{"compound": "La1 Rh1 Si3", "space_group": "I4mm, #107", "method": "GGA-PBEsol", "density of states within about 0.4 eV of the Fermi level [states/eV per atom]": 0.334}